First-principles data

When RbSc15O4 (P6_3/mmc, No. 194) is calculated with DFT-r2SCAN, the bulk modulus is 74 GPa. We ran r²SCAN+rVV10 on AgCO2 (P21/c) and found that its magnetic moment is 0.00 μB/atom. When CsLiAl4Sb2Te4 (Imm2, No. 44) is calculated with optB86b-vdW, the formation energy is -0.55 eV/atom. We ran DFT-r2SCAN on NiAs-type IrSb and found that its volume is 19.5 Å³/atom. When ScGaS3 (Cmc2_1, No. 36) is calculated with derived from HSE06, and from the study of doping limits (r²SCAN+rVV10, against HSE06's band edges), the span between the two doping limits is 2.37 eV. When RhCu3H (P3m1, No. 156) is calculated with DFT-r2SCAN, the shear modulus is 64 GPa and the Young's modulus is 170 GPa. When BiSeBr (bismuth selenobromide) (P-3m1, No. 164) is calculated with rev-vdW-DF2, the barrier to sliding is 1.22 meV/Å² and the barrier to sliding, at the harder gap if there are two is 2.96 meV/Å². We ran DFT-r2SCAN on CoTe3 (P2_1/c, No. 14) and found that its formation energy is -0.07 eV/atom. When Cu6Al5IrTe12 (I-4, No. 82) is calculated with r²SCAN+rVV10, the calculated band gap is 0.00 eV. We ran DFT-HSE06 on Na3LiSi3B9 (R-3m, No. 166) and found that its calculated least direct gap is 2.05 eV. We ran HSEsol on Cs24Th11PoSe36 (Cm) and found that its magnetic moment is 0.00 μB/atom. We ran DFT-r2SCAN on a neutral O vacancy in KMg2V4Si8O24 (C2/m) (O-rich) and found that its formation energy is 5.55 eV. When Zn2Be3Te5 (C2, No. 5) is calculated with DFT-r2SCAN, the magnetic moment is 0.00 μB/atom. We ran DFT-HSE06 on Mg2ZnTe3O12 (P2/c) and found that its calculated band gap is 3.48 eV. We ran DFT-r2SCAN on WAlGe (P3_212, No. 153) and found that its shear modulus is 127 GPa and its Young's modulus is 312 GPa. When Zr7N8 (Fmm2) is calculated with DFT (LDA), the magnetic moment is 0.00 μB/atom. We ran r²SCAN+rVV10 on Li2CuF4 (Fd-3m) and found that its formation energy is -2.51 eV/atom. We ran DFT-r2SCAN on a (130) slab of Lu2AcS4 (Cmcm, No. 63) and found that its work function is 2.21 eV. We ran DFT-HSE06 on HgOS (P2_1, No. 4) and found that its calculated least direct gap is 1.98 eV. We ran DFT-HSE06 on BiCuBr4 (P4_122, No. 91) and found that its calculated least direct gap is 2.74 eV and its calculated band gap with spin-orbit coupling is 2.18 eV. We ran DFT-r2SCAN on TlCoRhO4 (Pnma, No. 62) and found that its formation energy is -0.92 eV/atom. We ran DFT-r2SCAN on Cd2O(O2) (R-3m, No. 166) and found that its bulk modulus is 132 GPa. We ran r²SCANh on CaSn(SO4)3 (R3, No. 146) and found that its calculated least direct gap is 4.71 eV and its density is 2.99 g/cm³. We ran r²SCAN, against HSE06's band edges on interstitial H in Cu2ZnSiTe4 (I-4) and found that its defect's donor level, below the conduction-band bottom is 0.86 eV, its defect's acceptor level, above the valence-band top is 0.40 eV, its defect's deepest level, from the nearer band edge is 0.40 eV and its formation energy of interstitial H⁺ at the valence-band top is 1.44 eV. We ran r²SCAN+rVV10 on a neutral Cu vacancy in Na2CuVSe4 (C2) (Cu-rich) and found that its formation energy is 1.36 eV. We ran r²SCAN+rVV10 on Cs4Bi2O5 (P-1, No. 2) and found that its shear modulus is 11 GPa and its Young's modulus is 29 GPa. When PdCd7P16 (P1) is calculated with r²SCANh, the calculated band gap with spin-orbit coupling is 0.65 eV, the density is 4.25 g/cm³ and the energy above competing phases is 73 meV/atom. We ran DD-RSH-CAM, as a correction to r²SCAN+rVV10 on a (110) slab of Sm3AlO6 (Cmc2_1, No. 36) (remark: 4f levels left out) and found that its ionisation energy by DD-RSH-CAM is 6.72 eV and its electron affinity by DD-RSH-CAM is -0.54 eV. When the (0001) surface of La5Zn3P3O5Br2 (R-3m) is calculated with r²SCAN+rVV10, the surface energy is 0.11 J/m2. We ran DFT-r2SCAN on CdZn2Be2S5 (C2, No. 5) and found that its volume is 18.2 Å³/atom. When Y4Zr3N8 (P4132) is calculated with DFT-r2SCAN, the magnetic moment is 0.00 μB/atom. When CaSn(PO4)2 (C2/m) is calculated with DD-RSH-CAM with spin-orbit coupling, the calculated excess of the least direct gap over the band gap by DD-RSH-CAM is 0.20 eV.